At the AM05 level, tetragonal CuAgTi2 (P4mm) shows a theoretical VBM–CBM gap of 0.00 eV.

At the LDA level, cubic MoHfSi (F-43m) shows a theoretical VBM–CBM gap of 0.00 eV.

At the PBEsol level, tetragonal ZrMgO3 (I4/mcm) shows a theoretical VBM–CBM gap of 2.00 eV.

At the r2SCAN level, trigonal In2SeS (P3m1) shows a theoretical VBM–CBM gap of 1.01 eV.